First-principles data

Q: What does PBEsol give for K2TeCl4Br2 [I4/mmm, No. 139]?
A: The mean electron effective mass is 0.46 m_e.

Q: What does HSE06 give for rhombohedral AlBiO3 [R3c, No. 161] (uniaxial [11-20] strain of -1.2%)?
A: The mean electron effective mass is 0.35 m_e.

Task: estimate the PBEsol result for NaO2Cl [Cmcm, No. 63] (remark: doubtful).
Answer: mean electron effective mass 1.18 m_e

Task: estimate the GLLB-SC result for TaBiBa2O6 [R-3, No. 148] (remark: doubtful: the cell's symmetry or starting geometry may have kept it from a lower structure).
Answer: mean electron effective mass 0.60 m_e

Q: What does optB88-vdW give for C22H24S2 [P-1, No. 2] (remark: doubtful)?
A: The mean electron effective mass is 4.49 m_e.

Task: estimate the rev-vdW-DF2 result for SnZnSSe [P63mc, No. 186] (+1% (0001) biaxial strain, out-of-plane dimension fixed).
Answer: mean electron effective mass 0.43 m_e

Q: What does r²SCAN+D3(BJ) give for Sb2OS2 [C2/m, No. 12]?
A: The mean electron effective mass is 0.39 m_e.

Q: What does PBEsol give for Rb3TcO4 [I-42m] (+2% uniaxial strain along [100])?
A: The mean electron effective mass is 1.48 m_e.